First-principles data

- PrScCdH7 (space group C2/m), no spin: r²SCAN+rVV10 enthalpy of formation -0.41 eV atom⁻¹